Compound & Symmetry & Case & Theory & Calculated band gap [eV] & experimental value \\
\hline
Ba5N2S2 & C2/m & - & DD-RSH-CAM & 1.82 & - \\
KTlO2 & P-3m1 & - & mBJ & 2.24 & - \\
zinc-blende GaN & F$\bar{4}$3m & +4.5% [110]/[001] shear strain & PBEsol+D3(BJ) & 1.62 & unstrained GaN (cubic, F-43m): band gap = 3.3 eV \\
AgIn$_{2}$LiSe$_{4}$ & I$\bar{4}$ & - & HSE12s & 1.92 & - \\
NiAs-type IrSn & P63/mmc & +1.5% biaxial strain in the (11-20) plane, other dimensions held & hybrid DFT (HSE06) & 0.00 & - \\
NiRu$_{2}$W & P4/mmm & - & hybrid DFT (HSE06) & 0.00 & - \\
AgScSe2 & R-3m & - & optB88-vdW & 0.68 & - \\
CdMg$_{2}$SSe$_{2}$ & Imm2 & - & PBE0-1/3 & 4.30 & - \\